Calculated properties

| crystal | system | functional | remark | result |
|---|---|---|---|---|
| Si (Fd-3m) with Te on 1.85% of the Si sites (9.2×10²⁰ cm⁻³) | periodic array of neutral dopants, at the undoped r2SCAN lattice | r²SCAN | - | mean linear strain ε_lin if the fixed-cell constraint were released 0.304 %; dopant lattice expansion coefficient β = (Δa/a)/N 3.31 Å³ |
| 2H-MoSe2:P (P63/mmc, 6.25% Se-site substitution, [P] = 2.0×10²¹ cm⁻³) | bulk layered material, neutral dopants in a periodic supercell, r2SCAN+rVV10 lattice constants of the pristine host | r2SCAN+rVV10 | not checked against measurements | mean linear strain ε_lin if the fixed-cell constraint were released -0.408 %; (c − c₀)/c₀ expected on cell optimisation -1.561 %; linear strain transverse to c on releasing the cell constraint 0.168 %; dopant lattice expansion coefficient β = (Δa/a)/N -2.02 Å³; computed lattice-strain component of ΔEg upon doping -0.081 eV |
| heavily carbon-doped InP (F-43m, 1.2×10²¹ dopant atoms/cm³ on 6.25% of the phosphorus sites) | host at its undoped r2SCAN+rVV10 lattice constants, with regularly spaced neutral dopants | r²SCAN | not checked against measurements | mean linear strain ε_lin if the fixed-cell constraint were released -0.871 %; dopant lattice expansion coefficient β = (Δa/a)/N -7.10 Å³; computed lattice-strain component of ΔEg upon doping 0.153 eV |
| InP (F-43m) with S on 3.12% of the P sites (6.1×10²⁰ cm⁻³) | periodic array of neutral dopants, at the undoped r2SCAN+rVV10 lattice | r²SCAN | not checked against measurements; rough, as the carriers share unlike valleys | mean linear strain ε_lin if the fixed-cell constraint were released 0.192 %; dopant lattice expansion coefficient β = (Δa/a)/N 3.13 Å³; computed lattice-strain component of ΔEg upon doping -0.034 eV |
| N-doped 3C-SiC (F-43m) with 3.7% of the Si sites substituted (1.8×10²¹ cm⁻³) | neutral impurities periodically arranged on sites of 3m symmetry, cell dimensions from r2SCAN for the undoped crystal | r²SCAN | not checked against measurements | mean linear strain ε_lin if the fixed-cell constraint were released -0.306 %; dopant lattice expansion coefficient β = (Δa/a)/N -1.71 Å³; computed lattice-strain component of ΔEg upon doping -0.006 eV |
| Ge (Fd-3m) substitutionally doped with 1.4×10²¹ cm⁻³ In (3.12 at.%) | periodically repeated neutral dopants, lattice constants fixed at the undoped r2SCAN values | r²SCAN | - | mean linear strain ε_lin if the fixed-cell constraint were released 0.495 %; dopant lattice expansion coefficient β = (Δa/a)/N 3.62 Å³ |
| 3C-SiC:P (F-43m, 0.926% of C sites, [P] = 4.5×10²⁰ cm⁻³) | periodically repeated neutral dopants, lattice constants fixed at the undoped r2SCAN values | r²SCAN | not checked against measurements | mean linear strain ε_lin if the fixed-cell constraint were released 0.170 %; dopant lattice expansion coefficient β = (Δa/a)/N 3.80 Å³; computed lattice-strain component of ΔEg upon doping 0.003 eV |
| 2H-MoS2:As (P63/mmc, 6.25% S-site substitution, [As] = 2.3×10²¹ cm⁻³) | bulk layered material, neutral dopants in a periodic supercell, r2SCAN+rVV10 lattice constants of the pristine host | r2SCAN+rVV10 | not checked against measurements | mean linear strain ε_lin if the fixed-cell constraint were released -0.105 %; (c − c₀)/c₀ expected on cell optimisation -1.353 %; linear strain transverse to c on releasing the cell constraint 0.519 %; dopant lattice expansion coefficient β = (Δa/a)/N -0.46 Å³; computed lattice-strain component of ΔEg upon doping -0.082 eV |
| Al-doped 4H-SiC (P6₃mc, 1.3×10²¹ cm⁻³, 2.78% of C sites substituted) | periodic array of neutral dopants, site beside 4 Si (quasi-cubic), at the undoped r2SCAN lattice, site symmetry 3m | r²SCAN | not checked against measurements; another form is close in energy, and other methods may prefer it | mean linear strain ε_lin if the fixed-cell constraint were released 0.834 %; (c − c₀)/c₀ expected on cell optimisation 1.097 %; linear strain transverse to c on releasing the cell constraint 0.703 %; dopant lattice expansion coefficient β = (Δa/a)/N 6.21 Å³; computed lattice-strain component of ΔEg upon doping -0.018 eV |
| hafnium-doped R3m InGaZnO4 with a dopant concentration of 1.4×10²¹ cm⁻³ (11.1% of the indium sites) | crystal with Ga and Zn in separate layers, periodic array of neutral dopants, at the undoped r2SCAN lattice, site symmetry m | r²SCAN | not checked against measurements; another form is close in energy, and other methods may prefer it | mean linear strain ε_lin if the fixed-cell constraint were released 0.167 %; (c − c₀)/c₀ expected on cell optimisation 0.222 %; linear strain transverse to c on releasing the cell constraint 0.139 %; dopant lattice expansion coefficient β = (Δa/a)/N 1.23 Å³; computed lattice-strain component of ΔEg upon doping -0.021 eV |
| GaN (P63mc) with Be on 2.78% of the Ga sites (1.2×10²¹ cm⁻³) | periodic array of neutral dopants, at the undoped r2SCAN lattice | r²SCAN | not checked against measurements | mean linear strain ε_lin if the fixed-cell constraint were released -0.288 %; (c − c₀)/c₀ expected on cell optimisation -0.244 %; linear strain transverse to c on releasing the cell constraint -0.309 %; dopant lattice expansion coefficient β = (Δa/a)/N -2.36 Å³; computed lattice-strain component of ΔEg upon doping 0.056 eV |
| SiGe (F-43m) with Sb on 1.56% of the Si sites (3.7×10²⁰ cm⁻³) | ordered alloy, periodic array of neutral dopants, at the undoped r2SCAN lattice | r²SCAN | not checked against measurements | mean linear strain ε_lin if the fixed-cell constraint were released 0.134 %; dopant lattice expansion coefficient β = (Δa/a)/N 3.65 Å³; computed lattice-strain component of ΔEg upon doping 0.006 eV |